Calculated properties

Compound  Symmetry  Theory  Frequency of the lowest Γ-point optical mode (negative values denote imaginary frequencies) [cm-1]
BaNi₂Pt₃  P6/mmm, no. 191  DFT-LDA  84.05